Computed values

Calculations on Bi2Te3-type In<sub>2</sub>Te<sub>3</sub> [R-3m] with LDA yield a N(E) within ~0.2 eV of E<sub>F</sub> of 0.322 states/eV per atom.
With GFN1-xTB (tight binding), we obtain for a sheet of ZrTiSe4 (-1.6% biaxial strain in its plane) (remark: without LO-TO splitting) an ω<sub>max</sub>(Γ) of 252 cm-1.
With PET-MAD-S 1.6 (machine-learned potential), we obtain for GaAlNAs [P3m1] (-1.6% biaxial strain in the (0001) plane) an E(ε) − E(0) of 4.827 meV/atom and a direction-averaged in-plane stress σ<sub>ip</sub> (positive for tension) of -2.994 GPa.
With PBEsol, we obtain for a sheet of GaCl3 an E<sub>form</sub> of -1.1 eV/atom.
Calculations on Cu<sub>2</sub>AgPt [P2/m] (biaxially strained by +2% in the (001) plane) with PBEsol yield a longest Pt–neighbour distance in the first coordination sphere of 2.820 angstrom and a strain perpendicular to the (001) plane of -1.639 %.
With PBEsol, we obtain for Nb<sub>2</sub>TaK<sub>3</sub>O<sub>9</sub> [Cm] (biaxially strained by +1% in the (100) plane) a calculated bandgap energy of 2.0 eV.
With PBEsol, we obtain for ZnCdF<sub>4</sub> [Cmmm] (at a pressure of 9 GPa) a wavenumber of the lowest-lying optical phonon at the Brillouin zone centre (negative if imaginary) of -88.67 cm-1.
Calculations on Ga<sub>3</sub>In<sub>2</sub>P<sub>2</sub>As<sub>3</sub> [Imm2] (-1.5% [001] uniaxial strain) with PBEsol yield a longest Ga–neighbour distance in the first coordination sphere of 2.460 angstrom and an avg. transverse strain ε<sub>T</sub> of 0.502 %.
With revTPSS, we obtain for WGa<sub>3</sub>Al<sub>3</sub>O<sub>12</sub> [R3] a calculated bandgap energy of 3.0 eV.
Calculations on SnCuNi<sub>2</sub> [Pm-3m] with r2SCAN (remark: doubtful: it includes the strain energy of another functional's geometry) yield a relative energy E<sub>rel</sub> (reference: Fm-3m ordering) of 118.2 meV/atom.
Calculations on PtSn<sub>3</sub>S<sub>8</sub> [P-3m1] with rVV10 yield an effective mass of electrons of 0.56 m0.
With LAK, we obtain for Ga<sub>4</sub>As<sub>3</sub>Bi [Pmm2] (biaxially strained by -1.5% in the (001) plane) a calculated bandgap energy of 0.0 eV.
Calculations on WO3 [Pm-3m] (+2% uniaxial strain along [001], other dimensions held) with rev-vdW-DF2 (remark: without LO-TO splitting) yield an ω<sub>max</sub>(Γ) of 566 cm-1.
Calculations on Ti2TaVO8 [Pmm2] (+4.5% shear strain between [100] and [001]) with WC yield a N(E) within ~0.4 eV of E<sub>F</sub> of 0.297 states/eV per atom, a spin polarisation of the electronic states near the Fermi level of 51.32 % and a largest local magnetic moment (spin contribution) of 1.276 Bohr magnetons.
With PBE, we obtain for Ge5Sn3 [P3m1] (-3% biaxial strain in the (11-20) plane) a calculated bandgap energy of 0.0 eV.
Calculations on TaBiBa<sub>2</sub>O<sub>6</sub> [P4/mmm] (at a pressure of 3 GPa) with CHGNet 0.3.0 (machine-learned potential) yield a volume per atom of 16 Å3/atom.
Calculations on SD-Li<sub>2</sub>PNO<sub>2</sub> (+3% biaxial (010) strain at constant perpendicular cell length) with r2SCAN (remark: doubtful) yield a directionally averaged hole effective mass (harmonic mean) of 7.223 m0.
With optB88-vdW, we obtain for orthorhombic PdTi martensite a calculated bandgap energy of 0.0 eV.
With GFN1-xTB (tight binding), we obtain for AlGaInAs<sub>3</sub> [P3m1] a volume per atom of 24 Å3/atom.
Calculations on a two-dimensional (2D) nanosheet of TiZrP₂Cl₂ (biaxial in-plane strain ε = +1%) with r2SCAN (remark: doubtful) yield an E<sub>vac</sub> − E<sub>VBM</sub> of 5.8 eV.
Calculations on YSc<sub>4</sub>N<sub>5</sub> [R-3m] with r2SCAN yield a wavenumber of the lowest-lying optical phonon at the Brillouin zone centre (negative if imaginary) of 114.4 cm-1.
With PBEsol, we obtain for a two-dimensional crystal of NiRuCl<sub>6</sub> (biaxially strained in plane by -0.5%) an average nearest-neighbour interatomic distance of 2.273 angstrom, a vertical height h between the lowest and highest atoms of 2.540 angstrom, a shortest center-to-vertex distance in the Cl coordination polyhedron of 2.267 angstrom and a longest Cl–neighbour distance in the first coordination sphere of 2.313 angstrom.
With r2SCAN+D3(BJ), we obtain for RuO<sub>4</sub> [C2/c] (remark: doubtful) a directionally averaged hole effective mass (harmonic mean) of 4.439 m0.
Calculations on TaNbO5 [P21/m] with PBE0@PBE yield a calculated bandgap energy of 4.7 eV.